| Formula | Case | Functional | Remark | Result |
|---|---|---|---|---|
| K–Cu pair (neutral atoms, isolated) | lowest-energy state found, zero impact parameter, as a function of c.m. collision energy | scalar-relativistic r2SCAN | not checked against measurements | distance of closest approach r$_0$ at E = 1000 eV 0.507 angstrom; distance of closest approach r$_0$ at E = 3000 eV 0.3384 angstrom |
| H–Mo pair (neutral atoms, isolated) | lowest-energy state found, zero impact parameter, as a function of c.m. collision energy | scalar-relativistic PBE0 | not checked against measurements | distance of closest approach r$_0$ at E = 1 eV 1.199 angstrom; distance of closest approach r$_0$ at E = 3 eV 1.111 angstrom; distance of closest approach r$_0$ at E = 10 eV 0.940 angstrom; distance of closest approach r$_0$ at E = 30 eV 0.738 angstrom; distance of closest approach r$_0$ at E = 100 eV 0.519 angstrom; distance of closest approach r$_0$ at E = 300 eV 0.3382 angstrom |
| Ti–Cr pair (neutral atoms, isolated) | lowest-energy state found, zero impact parameter, as a function of c.m. collision energy | scalar-relativistic PBE0 | not checked against measurements | distance of closest approach r$_0$ at E = 1 eV 1.567 angstrom; distance of closest approach r$_0$ at E = 3 eV 1.441 angstrom; distance of closest approach r$_0$ at E = 10 eV 1.281 angstrom; distance of closest approach r$_0$ at E = 30 eV 1.103 angstrom; distance of closest approach r$_0$ at E = 100 eV 0.881 angstrom; distance of closest approach r$_0$ at E = 300 eV 0.690 angstrom |
| an isolated pair of neutral Te and Ba atoms | lowest electronic state found, head-on collision, by centre-of-mass energy | scalar-relativistic Hartree-Fock | not checked against measurements | distance of closest approach r$_0$ at E = 1 eV 2.386 angstrom; distance of closest approach r$_0$ at E = 3 eV 2.264 angstrom; distance of closest approach r$_0$ at E = 10 eV 2.021 angstrom; distance of closest approach r$_0$ at E = 30 eV 1.710 angstrom; distance of closest approach r$_0$ at E = 100 eV 1.347 angstrom; distance of closest approach r$_0$ at E = 300 eV 1.037 angstrom |
| Sn–Sb pair (neutral atoms, isolated) | lowest-energy state found, zero impact parameter, as a function of c.m. collision energy | scalar-relativistic Hartree-Fock | not checked against measurements | distance of closest approach r$_0$ at E = 1000 eV 0.735 angstrom; distance of closest approach r$_0$ at E = 3000 eV 0.530 angstrom |
| Al–Ca pair (neutral atoms, isolated) | lowest-energy state found, zero impact parameter, as a function of c.m. collision energy | scalar-relativistic Hartree-Fock | not checked against measurements | distance of closest approach r$_0$ at E = 1000 eV 0.4266 angstrom; distance of closest approach r$_0$ at E = 3000 eV 0.2644 angstrom |
| Cr–Mo pair (neutral atoms, isolated) | lowest-energy state found, zero impact parameter, as a function of c.m. collision energy | scalar-relativistic r2SCAN | not checked against measurements | distance of closest approach r$_0$ at E = 1000 eV 0.589 angstrom; distance of closest approach r$_0$ at E = 3000 eV 0.4077 angstrom |
| Sr–Mo pair (neutral atoms, isolated) | lowest-energy state found, zero impact parameter, as a function of c.m. collision energy | scalar-relativistic LDA | not checked against measurements | distance of closest approach r$_0$ at E = 1 eV 2.001 angstrom; distance of closest approach r$_0$ at E = 3 eV 1.840 angstrom; distance of closest approach r$_0$ at E = 10 eV 1.635 angstrom; distance of closest approach r$_0$ at E = 30 eV 1.417 angstrom; distance of closest approach r$_0$ at E = 100 eV 1.147 angstrom; distance of closest approach r$_0$ at E = 300 eV 0.905 angstrom |
| Ca–Ru pair (neutral atoms, isolated) | lowest-energy state found, zero impact parameter, as a function of c.m. collision energy | scalar-relativistic CCSD(T) | not checked against measurements | distance of closest approach r$_0$ at E = 1000 eV 0.578 angstrom; distance of closest approach r$_0$ at E = 3000 eV 0.3955 angstrom |
| an isolated pair of neutral Ti and Tl atoms | lowest electronic state found, head-on collision, by centre-of-mass energy | scalar-relativistic r2SCAN | not checked against measurements; r2SCAN's free Ti atom has a configuration that isn't the lowest in CCSD(T); lacks spin-orbit coupling, which matters here | distance of closest approach r$_0$ at E = 1 eV 2.103 angstrom; distance of closest approach r$_0$ at E = 3 eV 1.968 angstrom; distance of closest approach r$_0$ at E = 10 eV 1.728 angstrom; distance of closest approach r$_0$ at E = 30 eV 1.451 angstrom; distance of closest approach r$_0$ at E = 100 eV 1.144 angstrom |
| an isolated pair of neutral Cd and Lu atoms | lowest electronic state found, head-on collision, by centre-of-mass energy | scalar-relativistic r2SCAN | not checked against measurements | distance of closest approach r$_0$ at E = 1 eV 2.368 angstrom; distance of closest approach r$_0$ at E = 3 eV 2.131 angstrom; distance of closest approach r$_0$ at E = 10 eV 1.801 angstrom; distance of closest approach r$_0$ at E = 30 eV 1.506 angstrom; distance of closest approach r$_0$ at E = 100 eV 1.206 angstrom; distance of closest approach r$_0$ at E = 300 eV 0.957 angstrom |
| an isolated pair of neutral Ca and Fe atoms | lowest electronic state found, head-on collision, by centre-of-mass energy | scalar-relativistic r2SCAN | not checked against measurements | distance of closest approach r$_0$ at E = 1000 eV 0.4984 angstrom; distance of closest approach r$_0$ at E = 3000 eV 0.3329 angstrom |